DFT results

compound	symmetry	method	result
C10H11N3O	Cc	r2SCAN+rVV10	avg. Bader charge (C) 0.30 e; avg. Bader charge (H) 0.11 e; avg. Bader charge (O) -1.22 e; avg. Bader charge (N) -1.00 e
NbRe	Pm-3m	DFT (r2SCAN)	avg. Bader charge (Nb) 1.15 e; avg. Bader charge (Re) -1.15 e
Cr23C6-type Fe23B6	Fm-3m	DFT (r2SCAN)	avg. Bader charge (Fe) 0.24 e; avg. Bader charge (B) -0.92 e
Au4In	C2/m	DFT (r2SCAN)	avg. Bader charge (Au) -0.24 e; avg. Bader charge (In) 0.96 e
Zn2CrTa2O8	P-1	r2SCAN+U	avg. Bader charge (Zn) 1.36 e; avg. Bader charge (Cr) 1.58 e; avg. Bader charge (Ta) 2.98 e; avg. Bader charge (O) -1.28 e
Ca3Th2PuP6	C2/m	r2SCAN+rVV10	avg. Bader charge (Ca) 1.46 e; avg. Bader charge (Th) 2.08 e; avg. Bader charge (Pu) 1.70 e; avg. Bader charge (P) -1.70 e
Mg8Pt2Ge	Immm	DFT (r2SCAN)	avg. Bader charge (Mg) 1.50 e; avg. Bader charge (Pt) -4.45 e; avg. Bader charge (Ge) -3.07 e
MgNi6Al5	Immm	DFT (r2SCAN)	avg. Bader charge (Mg) 1.59 e; avg. Bader charge (Ni) -1.76 e; avg. Bader charge (Al) 1.79 e